Simulation summary

HSE06 run on bixbyite diindium trioxide [Ia-3], interstitial F adjacent to a Mo dopant on an In site (F_i–Mo_In), charge +1, spin 1/2, on the In site with 6 O at a mean 2.19 Å, about C1 symmetry, nucleus: Mo with 6 O at 1.85 to 2.18 Å and 1 F at 2.07 Å, part of the defect and with the most spin finished: net spin on the atom (in its Voronoi cell) = 0.830 electrons, net s spin on the atom (in its PAW sphere) = 0.003 electrons, net p spin on the atom (in its PAW sphere) = 0.001 electrons, net d spin on the atom (in its PAW sphere) = 0.767 electrons, net f spin on the atom (in its PAW sphere) = 0.001 electrons
r2SCAN on HSE06 geometries run on HfZrO4 [Pc], La on Zr's site next to Si on Hf's site, polar orthorhombic phase, Hf and Zr in alternate (001) planes, charge 0, spin 1/2, about C1 symmetry, nucleus: Hf with 7 O at 1.99 to 2.25 Å, 1.99 Å from the atom with the most spin (remark: a lower, rearranged state exists) finished: net spin on the atom (in its Voronoi cell) = -0.014 electrons
r2SCAN on HSE06 geometries run on zinc-blende GaP [F-43m], O on P's site next to a vacancy of Ga, charge 0, spin 1, about C3v symmetry, nucleus: Ga with 4 P at 2.36 to 2.37 Å, 4.6 Å from the atom with the most spin, mean of 6 alike finished: net spin on the atom (in its Voronoi cell) = -0.001 electrons
HSE06 run on 4H-carborundum [P63mc], Ti dopant on a Si site adjacent to a P dopant on a C site (TiSi–PC), 4H polytype, charge 0, spin 1/2, on the quasi-cubic site of C and the quasi-cubic site of Si, about Cs symmetry, nucleus: Si with 4 C at 1.84 to 1.94 Å, 2.69 Å from the atom with the most spin, mean of 2 alike (remark: not fully relaxed) finished: net spin on the atom (in its Voronoi cell) = 0.021 electrons, net s spin on the atom (in its PAW sphere) = 0.002 electrons, net p spin on the atom (in its PAW sphere) = -0.002 electrons, net d spin on the atom (in its PAW sphere) = 0.009 electrons
PBEsol on HSE06 geometries run on tetragonal rutile tin(IV) oxide, In dopant on a Sn site (InSn), charge +1, spin 1, about C2v symmetry, nucleus: Sn with 6 O at 2.05 to 2.08 Å, 4.79 Å from the atom with the most spin, mean of 4 alike (remark: not a gapped ground state in this method) finished: net spin on the atom (in its Voronoi cell) = -0.001 electrons
PBEsol on HSE06 geometries run on A-lanthanum sesquioxide, O-site vacancy adjacent to a Zr dopant on a La site (VO–ZrLa), charge 0, spin 1/2, on the O site with 4 La at a mean 2.39 Å, about Cs symmetry, nucleus: La with 7 O at 2.36 to 2.69 Å, 5.85 Å from the atom with the most spin (remark: this charge is never the stable one) finished: net spin on the atom (in its Voronoi cell) = 0.013 electrons
PBEsol on HSE06 geometries run on zircon-type hafnium(IV) silicate, La dopant on a Hf site adjacent to an Al dopant on a Si site (LaHf–AlSi), charge -1, spin 1/2, about C1 symmetry, nucleus: Si with 4 O at 1.62 to 1.64 Å, 2.95 Å from the atom with the most spin finished: net spin on the atom (in its Voronoi cell) = 0.000 electrons
HSE06 run on monoclinic ZrO2 [P21/c], Si on Zr's site next to interstitial O, charge -1, spin 1/2, about C1 symmetry, nucleus: Si with 4 O at 1.63 to 1.65 Å, part of the defect, 1.63 Å from the atom with the most spin (remark: this charge is never the stable one) finished: net spin on the atom (in its Voronoi cell) = 0.011 electrons, net s spin on the atom (in its PAW sphere) = -0.001 electrons, net p spin on the atom (in its PAW sphere) = 0.001 electrons, net d spin on the atom (in its PAW sphere) = 0.007 electrons
PBEsol on HSE06 geometries run on baddeleyite-type hafnium(IV) oxide, Ta dopant on a Hf site adjacent to a Mg dopant on a Hf site (TaHf–MgHf), charge 0, spin 1/2, about C1 symmetry, nucleus: Hf with 7 O at 2.04 to 2.23 Å, 2.23 Å from the atom with the most spin (remark: this charge is never the stable one) finished: net spin on the atom (in its Voronoi cell) = -0.010 electrons
HSE06 run on wurtzite zinc monoxide, Re dopant on a Zn site (ReZn), charge +3, spin 1, about C3v symmetry, nucleus: Re with 5 O at 1.86 to 2.10 Å, part of the defect and with the most spin finished: net spin on the atom (in its Voronoi cell) = 1.476 electrons, net s spin on the atom (in its PAW sphere) = 0.016 electrons, net p spin on the atom (in its PAW sphere) = 0.007 electrons, net d spin on the atom (in its PAW sphere) = 1.512 electrons
HSE06 run on wurtzite AlN [P63mc], Mg on Al's site next to Zr on Al's site, charge -1, spin 1/2, about Cs symmetry, nucleus: Zr with 5 N at 1.99 to 2.73 Å, part of the defect and with the most spin finished: net spin on the atom (in its Voronoi cell) = 0.619 electrons, net s spin on the atom (in its PAW sphere) = 0.040 electrons, net p spin on the atom (in its PAW sphere) = -0.002 electrons, net d spin on the atom (in its PAW sphere) = 0.428 electrons, net f spin on the atom (in its PAW sphere) = 0.001 electrons
r2SCAN on HSE06 geometries run on cubic diamond (carbon), substitutional Ti dopant (TiC), charge +1, spin 1/2, about C1 symmetry, nucleus: C with 4 C at 1.48 to 1.57 Å, 2.68 Å from the atom with the most spin finished: net spin on the atom (in its Voronoi cell) = 0.004 electrons
DD-PBE0 on HSE06 geometries run on beta-Si3N4 [P63/m], O on N's site next to Si on N's site, charge -1, spin 1/2, on the N site with 3 Si at a mean 1.74 Å and the N site with 3 Si at a mean 1.74 Å, about C1 symmetry, nucleus: Si with 3 N at 1.75 to 1.76 Å and 1 Si at 2.19 Å, 2.86 Å from the atom with the most spin finished: net spin on the atom (in its Voronoi cell) = 0.013 electrons
DD-PBE0 on HSE06 geometries run on disilicon dinitride oxide [Cmc21], Mn dopant on a Si site (MnSi), charge -2, spin 5/2, about C1 symmetry, nucleus: Si with 1 O at 1.64 Å and 3 N at 1.65 to 1.75 Å, 3.07 Å from the atom with the most spin finished: net spin on the atom (in its Voronoi cell) = 0.011 electrons
r2SCAN on HSE06 geometries run on wurtzite gallium mononitride [P63mc], O dopant on a N site adjacent to a Mn dopant on a Ga site (ON–MnGa), charge 0, spin 5/2, about Cs symmetry, nucleus: Mn with 3 N at 2.05 Å and 1 O at 2.16 Å, part of the defect and with the most spin finished: net spin on the atom (in its Voronoi cell) = 4.505 electrons
PBEsol on HSE06 geometries run on low quartz (silicon(IV) oxide), interstitial Na adjacent to a Mg dopant on a Si site (Na_i–Mg_Si), charge 0, spin 1/2, about C1 symmetry, nucleus: Si with 4 O at 1.60 to 1.62 Å, 3.47 Å from the atom with the most spin finished: net spin on the atom (in its Voronoi cell) = 0.004 electrons
PBEsol on HSE06 geometries run on zinc-blende SiGe, Ag dopant on a Si site (AgSi), an ordered alloy, charge +1, spin 1, about Cs symmetry, nucleus: Ge with 4 Si at 2.40 Å, 3.84 Å from the atom with the most spin, mean of 2 alike finished: net spin on the atom (in its Voronoi cell) = 0.032 electrons
r2SCAN on HSE06 geometries run on diamond cubic elemental silicon [Fd-3m], interstitial Ni adjacent to a substitutional Ga dopant (Ni_i–Ga_Si), charge 0, spin 1/2, about Cs symmetry, nucleus: Ni with 5 Si at 2.31 to 2.36 Å and 1 Ga at 2.37 Å, part of the defect and with the most spin finished: net spin on the atom (in its Voronoi cell) = 0.252 electrons
DD-PBE0 on HSE06 geometries run on B1 magnesium monoxide, Nb dopant on a Mg site (NbMg), charge +2, spin 1/2, about D4h symmetry, nucleus: Nb with 6 O at 2.00 to 2.09 Å, part of the defect and with the most spin finished: net spin on the atom (in its Voronoi cell) = 0.768 electrons
r2SCAN on HSE06 geometries run on zircon-type ZrSiO4, P dopant on a Si site adjacent to an Al dopant on a Si site (PSi–AlSi), charge +1, spin 1/2, about Cs symmetry, nucleus: P with 4 O at 1.54 Å, part of the defect, 5.24 Å from the atom with the most spin finished: net spin on the atom (in its Voronoi cell) = 0.000 electrons
DD-PBE0 on HSE06 geometries run on anatase titanium(IV) oxide, Y dopant on a Ti site adjacent to a N dopant on an O site (YTi–NO), charge +1, spin 1/2, about Cs symmetry, nucleus: Y with 5 O at 2.12 to 2.26 Å and 1 N at 2.42 Å, part of the defect, 2.42 Å from the atom with the most spin finished: net spin on the atom (in its Voronoi cell) = 0.005 electrons
DD-PBE0 on HSE06 geometries run on α-quartz germanium(IV) oxide [P3121], Y dopant on a Ge site adjacent to a Si dopant on a Ge site (YGe–SiGe), charge 0, spin 1/2, about C1 symmetry, nucleus: Si with 4 O at 1.58 to 1.64 Å, part of the defect, 3.66 Å from the atom with the most spin (remark: a lower, rearranged state exists) finished: net spin on the atom (in its Voronoi cell) = 0.000 electrons
DD-PBE0 on HSE06 geometries run on zinc-blende gallium monoarsenide, As-site vacancy adjacent to a Si dopant on an As site (VAs–SiAs), charge +1, spin 1/2, about Cs symmetry, nucleus: Ga with 3 As at 2.45 to 2.46 Å, with the most spin (remark: this charge is never the stable one) finished: net spin on the atom (in its Voronoi cell) = 0.361 electrons
r2SCAN on HSE06 geometries run on c-boron nitride, C dopant on a B site adjacent to a C dopant on a B site (CB–CB), charge -1, spin 1/2, about C1 symmetry, nucleus: C with 2 N at 1.43 to 1.44 Å and 1 C at 1.45 Å, part of the defect and with the most spin (remark: this charge is never the stable one) finished: net spin on the atom (in its Voronoi cell) = 0.512 electrons
PBEsol on HSE06 geometries run on beta-gallium sesquioxide, Ir dopant on a Ga site (IrGa), charge +1, spin 1/2, on the Ga site with 6 O at a mean 2.00 Å, about Cs symmetry, nucleus: Ga with 4 O at 1.82 to 1.88 Å, 3.37 Å from the atom with the most spin, mean of 2 alike finished: net spin on the atom (in its Voronoi cell) = 0.001 electrons